Simulation summary

Crystal	Space group	Method	Remark	ΔEf [eV per atom]
cubic VRh	Pm-3m, cubic	DFT-PBEsol	-	-0.16
orthorhombic TiRu2RhAl2	Cmmm, orthorhombic	RPA@r2SCAN	-	-0.85
tetragonal V3Ta2MoC6	P4mm, tetragonal	SevenNet-0 (machine-learned potential)	-	-0.43
Ti2Ni3	C2/m	DFT (r2SCAN)	-	-0.35
BaMgAg2Zn	Imm2	hybrid DFT (HSE06)	-	-0.18
tetragonal YSc2InN4	P4/mmm, tetragonal	DFT (r2SCAN)	-	-1.52
monoclinic ordered TiTe2.5Se0.5	Pm, monoclinic	HSE06+D3(BJ)	-	-0.68
orthorhombic Cu2SiS3	Cmc2_1, orthorhombic	PBEsol+D3	-	-0.57
CdZrNi2	P4/mmm	DFT-PBEsol	-	-0.24
rhombohedral Ba2CuO2Br	R-3m, rhombohedral	vdW-DF2	-	-2.45
orthorhombic GaAlS3	Cmc2_1, orthorhombic	r2SCAN+D3(BJ)	-	-1.11
monoclinic In2GaAlSb4	Cm, monoclinic	PET-OMAD-S (machine-learned potential)	-	-0.08
rhombohedral In4Te2SeS	R3m, rhombohedral	DFT (LDA)	-	-0.38
HfPt3S8	P-3m1	DFT (r2SCAN)	doubtful: it includes the strain energy of another functional's geometry	-0.80
orthorhombic Ba2BiSb2	Immm, orthorhombic	hybrid DFT (HSE06)	-	-0.96
orthorhombic TaNb2N3	Imm2, orthorhombic	DFT (r2SCAN)	doubtful: two programs disagree under PBEsol	-1.30
orthorhombic ScPdIn	Cmcm, orthorhombic	DFT (r2SCAN)	-	-0.77
rhombohedral Ge2AlTaO6	R-3m, rhombohedral	DFT-PBEsol	-	-2.10
orthorhombic Al2STe2	Imm2, orthorhombic	PET-OMAD-S (machine-learned potential)	-	-0.57
orthorhombic ordered Cs0.5K0.5S	Imm2, orthorhombic	DFT-PBEsol	-	-0.96
orthorhombic TaNbRu	Fmmm, orthorhombic	hybrid DFT (HSE06)	doubtful: it includes the strain energy of another functional's geometry	-0.18
LaAl2B2	P-3m1	vdW-DF-cx	-	-0.18
hexagonal MgAlB4	P6/mmm, hexagonal	hybrid DFT (HSE06)	doubtful: it includes the strain energy of another functional's geometry	-0.16
InAlSb2	P4/mmm	DFT-PBEsol	-	0.11
tetragonal CaMg3Rh4N4	I-42m, tetragonal	TPSS	doubtful: it includes the strain energy of another functional's geometry	-0.26
trigonal TaWS2Te2	P3m1, trigonal	hybrid DFT (HSE06)	doubtful: it includes the strain energy of another functional's geometry	-0.58
hexagonal Zr3Au3Cu2	P-62m, hexagonal	DFT-PBEsol	-	-0.42
BaAuSiGe2	I4mm	MACE-MPA-0 (machine-learned potential)	-	-0.42
orthorhombic MgGeAs2	Pna2_1, orthorhombic	r2SCAN+D3(BJ)	-	-0.34
LaRhSi3	I4mm	PET-OMAD-S (machine-learned potential)	-	-0.89
rhombohedral ordered HgS0.2Se0.8	R3m, rhombohedral	PET-OMAD-S (machine-learned potential)	-	-0.19
ScMnNiPt	F-43m	DFT (r2SCAN)	-	-0.70